{"formula": "freestanding (111)-oriented HfO₂ thin film 5 cation layers thick, cut from the ferroelectric orthorhombic Pca2_1 phase", "case": "polar axis c, with 1 × (F⁻ added on the positive face and O replaced by F on the negative face) per 45 Å² cell", "xc": "r2SCAN+rVV10", "remark": "not checked against measurements", "mean bond length of O bound to 4 cations (at the polarization's negative face) [Å]": 2.17, "mean Bader charge of O bound to 4 cations (at the polarization's negative face) [e]": -1.33}
{"formula": "freestanding (001)-oriented ZrO₂ thin film 6 cation layers thick, cut from the ferroelectric orthorhombic Pca2_1 phase", "case": "polar axis c, with 1 HCl taken up on each face per 27 Å² cell, faces named by its polarization as cut", "xc": "r2SCAN+rVV10", "remark": "not checked against measurements; the film left that phase as it relaxed, and what it became depends on the search", "mean bond length of O bound to 4 cations (at the polarization's positive face) [Å]": 2.21, "mean Bader charge of O bound to 4 cations (at the polarization's positive face) [e]": -1.35, "mean bond length of OH bound to 2 cations (at the polarization's positive face) [Å]": 2.13, "mean Bader charge of OH bound to 2 cations (at the polarization's positive face) [e]": -0.67}